CH₃N* ⟶ CH₂N* + H* at the Si-terminated (011) facet of PtSi (lattice constants b < a < c) | harmonic transition-state theory on r²SCAN+rVV10//rev-vdW-DF2 (remark: the same calculation in rev-vdW-DF2 missed its lab check on barriers; the surface itself rearranges) | log10 of the forward rate coefficient in s⁻¹ at 200 °C 9.1 | log10 of the forward rate coefficient in s⁻¹ at 300 °C 9.7 | log10 of the forward rate coefficient in s⁻¹ at 400 °C 10.2
loss of one H atom from adsorbed CH₃C(CH₂)N to the surface, forming CH₂C(CH₂)N* and H*, on Al-terminated CuAl₂(001) (θ phase) | harmonic transition-state theory on rev-vdW-DF2 (remark: this method missed its lab check on barriers; the surface itself rearranges) | log10 of the forward rate coefficient in s⁻¹ at 200 °C 2.2 | log10 of the forward rate coefficient in s⁻¹ at 300 °C 4.0 | log10 of the forward rate coefficient in s⁻¹ at 400 °C 5.3 | base-10 logarithm of the per-site reverse rate constant in s⁻¹ at 300 °C and unit coverages 2.5
*Mo(NH)Br₂ + *H → *Mo(NH)Br + *HBr over Mo/N-terminated β-phase Mo₂N(001) | harmonic transition-state theory on optB88-vdW//rev-vdW-DF2 (remark: the same calculation in rev-vdW-DF2 missed its lab check on barriers; close to its periodic image, so may depend on the cell's size; probably too high; no saddle, and the path may rise further) | log10 of the forward rate constant in site⁻¹ s⁻¹ at 200 °C and unit coverages -8.0 | log10 of the forward rate constant in site⁻¹ s⁻¹ at 300 °C and unit coverages -4.0 | log10 of the forward rate constant in site⁻¹ s⁻¹ at 400 °C and unit coverages -1.2 | base-10 logarithm of the per-site reverse rate constant in s⁻¹ at 300 °C and unit coverages 8.5
ligand-loss step Al(CH₃CH(CH₂)CH₃)3Cl(ad) → Al(CH₃CH(CH₂)CH₃)2Cl(ad) + CH₃CH(CH₂)CH₃(ad) on the Al/Sc-terminated Al₃Sc(111) slab | harmonic transition-state theory on r²SCAN+rVV10//rev-vdW-DF2 (remark: the same calculation in rev-vdW-DF2 missed its lab check on barriers) | log10 of the forward rate coefficient in s⁻¹ at 200 °C 4.9 | log10 of the forward rate coefficient in s⁻¹ at 300 °C 6.3 | log10 of the forward rate coefficient in s⁻¹ at 400 °C 7.3 | base-10 logarithm of the per-site reverse rate constant in s⁻¹ at 300 °C and unit coverages -1.2
cleavage of oxygen from surface-bound CH₃O, with CH₃ and O both staying adsorbed, on C54-TiSi₂(111) terminated by silicon | harmonic transition-state theory on r²SCAN+rVV10//rev-vdW-DF2 (remark: the same calculation in rev-vdW-DF2 missed its lab check on barriers) | log10 of the forward rate coefficient in s⁻¹ at 200 °C -1.1 | log10 of the forward rate coefficient in s⁻¹ at 300 °C 1.5 | log10 of the forward rate coefficient in s⁻¹ at 400 °C 3.3
decomposition of adsorbed CHNH to adsorbed CH and adsorbed NH on the W(110) surface | harmonic transition-state theory on RPBE//rev-vdW-DF2 | log10 of the forward rate coefficient in s⁻¹ at 200 °C 7.8 | log10 of the forward rate coefficient in s⁻¹ at 300 °C 8.7 | log10 of the forward rate coefficient in s⁻¹ at 400 °C 9.4 | base-10 logarithm of the per-site reverse rate constant in s⁻¹ at 300 °C and unit coverages -3.9
CH₃NC* dissociation to CH₂NC* + H* at the (111) surface of rhodium | harmonic transition-state theory on r²SCAN+rVV10//rev-vdW-DF2 (remark: the same calculation in rev-vdW-DF2 missed its lab check on barriers; the slab's lower magnetic state isn't used) | log10 of the forward rate coefficient in s⁻¹ at 200 °C 4.5 | log10 of the forward rate coefficient in s⁻¹ at 300 °C 5.6 | log10 of the forward rate coefficient in s⁻¹ at 400 °C 6.4 | base-10 logarithm of the per-site reverse rate constant in s⁻¹ at 300 °C and unit coverages 6.6
the reaction CH3CHC(O)CHC* + O* → CH2CHC(O)CHC* + OH* on Ru(0001) | harmonic transition-state theory on rev-vdW-DF2 (remark: this method missed its lab check on barriers) | log10 of the forward rate constant in site⁻¹ s⁻¹ at 200 °C and unit coverages -1.1 | log10 of the forward rate constant in site⁻¹ s⁻¹ at 300 °C and unit coverages 1.4 | log10 of the forward rate constant in site⁻¹ s⁻¹ at 400 °C and unit coverages 3.2 | base-10 logarithm of the per-site reverse rate constant in s⁻¹ at 300 °C and unit coverages 3.5
the reaction cyclo[CH(CH2CH3)CH2CH2CH2CH2CH2]* → cyclo[C(CH2CH3)CH2CH2CH2CH2CH2]* + H* on Mo(110) | harmonic transition-state theory on optB88-vdW//rev-vdW-DF2 (remark: the same calculation in rev-vdW-DF2 missed its lab check on barriers) | log10 of the forward rate coefficient in s⁻¹ at 200 °C 2.1 | log10 of the forward rate coefficient in s⁻¹ at 300 °C 3.9 | log10 of the forward rate coefficient in s⁻¹ at 400 °C 5.1 | base-10 logarithm of the per-site reverse rate constant in s⁻¹ at 300 °C and unit coverages 4.4 | log10 of the reactive sticking coefficient at 300 °C -4.3
SiHF* dissociation to SiF* + H* at the (111) surface of iridium | harmonic transition-state theory on optB88-vdW//rev-vdW-DF2 (remark: the same calculation in rev-vdW-DF2 missed its lab check on barriers; the saddle is mainly another motion than the bond's breaking) | log10 of the forward rate coefficient in s⁻¹ at 200 °C 11.7 | log10 of the forward rate coefficient in s⁻¹ at 300 °C 11.8 | log10 of the forward rate coefficient in s⁻¹ at 400 °C 11.9 | base-10 logarithm of the per-site reverse rate constant in s⁻¹ at 300 °C and unit coverages 5.1
transfer of N(CH₃)₂ from adsorbed Al(N(CH₃)₂)F to the Al-terminated Al₃Ta(110) surface leaving adsorbed AlF | harmonic transition-state theory on RPBE//rev-vdW-DF2 | log10 of the forward rate coefficient in s⁻¹ at 200 °C 1.9 | log10 of the forward rate coefficient in s⁻¹ at 300 °C 3.8 | log10 of the forward rate coefficient in s⁻¹ at 400 °C 5.2 | base-10 logarithm of the per-site reverse rate constant in s⁻¹ at 300 °C and unit coverages 7.4
Rh(C₂H₅)F₂* dissociation to Rh(C₂H₅)F* + F* on the RhAl(110) surface exposing both Al and Rh | harmonic transition-state theory on RPBE//rev-vdW-DF2 | log10 of the forward rate coefficient in s⁻¹ at 200 °C 7.9 | log10 of the forward rate coefficient in s⁻¹ at 300 °C 8.8 | log10 of the forward rate coefficient in s⁻¹ at 400 °C 9.4 | base-10 logarithm of the per-site reverse rate constant in s⁻¹ at 300 °C and unit coverages 7.1
Al(N(CH₃)₂)2(Me-amd)* → Al(N(CH₃)₂)2* + Me-amd* on the Al/Co-terminated CoAl(110) surface, Me-amd: N,N'-dimethylacetamidinate | harmonic transition-state theory on RPBE//rev-vdW-DF2 (remark: the program warned about an electronic state; the reactant is unbound in this method, so this means little) | log10 of the forward rate coefficient in s⁻¹ at 200 °C 9.0 | log10 of the forward rate coefficient in s⁻¹ at 300 °C 9.6 | log10 of the forward rate coefficient in s⁻¹ at 400 °C 10.1
elementary step SiI₃N(CH₃)₂* + * → N(CH₃)₂* + SiI₃* on Si-terminated Mo₃Si(110) | harmonic transition-state theory on rev-vdW-DF2 (remark: this method missed its lab check on barriers; an adsorbate has partly split) | log10 of the forward rate coefficient in s⁻¹ at 200 °C 9.8 | log10 of the forward rate coefficient in s⁻¹ at 300 °C 10.4 | log10 of the forward rate coefficient in s⁻¹ at 400 °C 10.8
the reaction Ta(NH)I4* + H* → Ta(NH)I3* + HI* on N-terminated ε-TaN(10-11) | harmonic transition-state theory on r²SCAN+rVV10//rev-vdW-DF2 (remark: the same calculation in rev-vdW-DF2 missed its lab check on barriers; a much lower path may exist; a reactant or product has no intact minimum) | log10 of the forward rate constant in site⁻¹ s⁻¹ at 200 °C and unit coverages -18.3 | log10 of the forward rate constant in site⁻¹ s⁻¹ at 300 °C and unit coverages -12.7 | log10 of the forward rate constant in site⁻¹ s⁻¹ at 400 °C and unit coverages -8.7
reaction CH2NH* → CHNH* + H* on Si-terminated ZrSi2(021) (axes c < a < b) | harmonic transition-state theory on optB88-vdW//rev-vdW-DF2 (remark: the same calculation in rev-vdW-DF2 missed its lab check on barriers) | log10 of the forward rate coefficient in s⁻¹ at 200 °C 4.4 | log10 of the forward rate coefficient in s⁻¹ at 300 °C 6.0 | log10 of the forward rate coefficient in s⁻¹ at 400 °C 7.1 | base-10 logarithm of the per-site reverse rate constant in s⁻¹ at 300 °C and unit coverages 3.7 | log10 of the reactive sticking coefficient at 300 °C 0.0
H loss from CH₃NH₂* to give CH₃NH* and H* on the Si-terminated (210) facet of HfSi (axis convention b < c < a) | harmonic transition-state theory on r²SCAN+rVV10//rev-vdW-DF2 (remark: the same calculation in rev-vdW-DF2 missed its lab check on barriers) | log10 of the forward rate coefficient in s⁻¹ at 200 °C 1.9 | log10 of the forward rate coefficient in s⁻¹ at 300 °C 3.8 | log10 of the forward rate coefficient in s⁻¹ at 400 °C 5.1 | base-10 logarithm of the per-site reverse rate constant in s⁻¹ at 300 °C and unit coverages 7.1 | log10 of the reactive sticking coefficient at 300 °C -0.1
the reaction SiI2CH3* → CH3* + SiI2* on Si-terminated tetragonal MoSi2(112) | harmonic transition-state theory on r²SCAN+rVV10//rev-vdW-DF2 (remark: the same calculation in rev-vdW-DF2 missed its lab check on barriers; only an estimate, as no saddle converged) | log10 of the forward rate coefficient in s⁻¹ at 200 °C 1.1 | log10 of the forward rate coefficient in s⁻¹ at 300 °C 3.2 | log10 of the forward rate coefficient in s⁻¹ at 400 °C 4.6
the reaction Ni(dmap)* + H* → Ni* + Hdmap* on Ni(111), Hdmap: 1-dimethylamino-2-propanol, dmap: 1-dimethylamino-2-propoxide | harmonic transition-state theory on rev-vdW-DF2 (remark: this method missed its lab check on barriers) | log10 of the forward rate constant in site⁻¹ s⁻¹ at 200 °C and unit coverages -4.7 | log10 of the forward rate constant in site⁻¹ s⁻¹ at 300 °C and unit coverages -1.7 | log10 of the forward rate constant in site⁻¹ s⁻¹ at 400 °C and unit coverages 0.5 | base-10 logarithm of the per-site reverse rate constant in s⁻¹ at 300 °C and unit coverages 8.5
the reaction SiH2F2* → SiHF2* + H* on Si-terminated tetragonal WSi2(112) | harmonic transition-state theory on optB88-vdW//rev-vdW-DF2 (remark: the same calculation in rev-vdW-DF2 missed its lab check on barriers) | log10 of the forward rate coefficient in s⁻¹ at 200 °C 6.3 | log10 of the forward rate coefficient in s⁻¹ at 300 °C 7.1 | log10 of the forward rate coefficient in s⁻¹ at 400 °C 7.7 | base-10 logarithm of the per-site reverse rate constant in s⁻¹ at 300 °C and unit coverages -1.5 | log10 of the reactive sticking coefficient at 300 °C -5.5
reaction AlH3* + CuCl* → AlH3Cl* + Cu* on Cu(111) | harmonic transition-state theory on rev-vdW-DF2 (remark: this method missed its lab check on barriers; a lower path, on which other bonds change too, may exist; further bonds break past the saddle) | log10 of the forward rate constant in site⁻¹ s⁻¹ at 200 °C and unit coverages 10.3 | log10 of the forward rate constant in site⁻¹ s⁻¹ at 300 °C and unit coverages 10.7 | log10 of the forward rate constant in site⁻¹ s⁻¹ at 400 °C and unit coverages 10.9 | base-10 logarithm of the per-site reverse rate constant in s⁻¹ at 300 °C and unit coverages 7.6
the reaction Hf(NH2)Cl4* → Hf(NH2)Cl3* + Cl* on Hf/N-terminated HfN(100) | harmonic transition-state theory on optB88-vdW//rev-vdW-DF2 (remark: the same calculation in rev-vdW-DF2 missed its lab check on barriers; the program warned about an electronic state) | log10 of the forward rate coefficient in s⁻¹ at 200 °C 5.6 | log10 of the forward rate coefficient in s⁻¹ at 300 °C 6.8 | log10 of the forward rate coefficient in s⁻¹ at 400 °C 7.7 | base-10 logarithm of the per-site reverse rate constant in s⁻¹ at 300 °C and unit coverages 2.9
elementary step CH₃NH* + * → CH₃* + NH* on Si-terminated NbSi₂(101̄2) | harmonic transition-state theory on rev-vdW-DF2 (remark: this method missed its lab check on barriers; the surface itself rearranges) | log10 of the forward rate coefficient in s⁻¹ at 200 °C -8.5 | log10 of the forward rate coefficient in s⁻¹ at 300 °C -4.6 | log10 of the forward rate coefficient in s⁻¹ at 400 °C -1.8 | base-10 logarithm of the per-site reverse rate constant in s⁻¹ at 300 °C and unit coverages -11.6
the reaction CH3CH(CH2)NCHCHNCH(CH3)CH3* → CH3CH(CH3)NCHCHNC(CH2)CH3* + H* on Ni-terminated δ-Ni2Si(100) (axes b < a < c) | harmonic transition-state theory on RPBE//rev-vdW-DF2 | log10 of the forward rate coefficient in s⁻¹ at 200 °C 2.4 | log10 of the forward rate coefficient in s⁻¹ at 300 °C 4.1 | log10 of the forward rate coefficient in s⁻¹ at 400 °C 5.4 | base-10 logarithm of the per-site reverse rate constant in s⁻¹ at 300 °C and unit coverages 3.5